Computed values

| formula | space group | system | theory | remark | result |
|---|---|---|---|---|---|
| MgCd2Te3 | Cm | neutral Cd vacancy (site 1 of 4), 36-atom cell | TM | doubtful: the moment doesn't fit the electron count, so bands are partly filled on this k-mesh | total spin moment ms of the cell 0.998 μB; highest spin moment of any atom 0.154 μB |
| Ru₅Co | P-3m1 | substitutional Ni on the Co site, doped with 16.7% nickel | HSE06 hybrid DFT | doubtful | total spin moment ms of the cell 12.4 μB |
| KNaSn₂Cl₆ | R3 | neutral K-on-Sn antisite defect (6-fold site), simulation box of 30 atoms | HSE06 hybrid DFT | doubtful | total spin moment ms of the cell 0.500 μB; highest spin moment of any atom 0.179 μB |
| PtNi₃O₆ | R3 | substitutional Pd on the Ni site (site 3 of 3), substitution level 1/12 | r2SCAN+rVV10 | - | total spin moment ms of the cell 0.000 μB; highest spin moment of any atom 1.659 μB |
| Ti₄MnSe₈ | R-3m | substitutional Sb on the Se site (3-fold site), substitution level 1/16 | HSE06 hybrid DFT | - | total spin moment ms of the cell 10.56 μB; highest spin moment of any atom 4.431 μB |
| MgCu2SiS4 | Pmn21 | Sb substituting for S (site 2 of 3), 1 in 16 | r2SCAN meta-GGA | - | total spin moment ms of the cell 1 μB; highest spin moment of any atom 0.180 μB |
| chalcopyrite AgInSe₂ | I-42d | substitutional Re on the Ag site, substitution level 1/10 | HSE06 hybrid DFT | doubtful: the k-mesh, or the interpolation on it, may be too coarse | total spin moment ms of the cell 0.000 μB; highest spin moment of any atom 0.000 μB |
| wurtz-stannite Cu₂CdSiS₄ | - | substitutional Hf on the Cu site, substitution level 1/8 | Hartree-Fock | - | total spin moment ms of the cell 1 μB; highest spin moment of any atom 0.547 μB |
| orthorhombic CuGeO3 | Pmma | Sn substituting for Cu, 1 in 6 | r2SCAN meta-GGA | not the ground state; doubtful: the moment doesn't fit the electron count, so bands are partly filled on this k-mesh | total spin moment ms of the cell 3.167 μB; highest spin moment of any atom 0.554 μB |
| α-Ga₂O₃ | - | substitutional Nb on the Ga site, substitution level 1/16 | SCAN+rVV10 | - | total spin moment ms of the cell 1.925 μB; highest spin moment of any atom 1.437 μB |
| In₂CrTeO₈ | Cmmm | substitutional N on the O site (next to 1 Cr), substitution level 1/16 | r2SCAN meta-GGA | - | total spin moment ms of the cell 3 μB; highest spin moment of any atom 1.834 μB |
| Sc₄CoCu₃ | P4/mmm | substitutional Au on the Cu site (site 1 of 2), substitution level 1/12 | r2SCAN meta-GGA | doubtful | total spin moment ms of the cell 2.589 μB |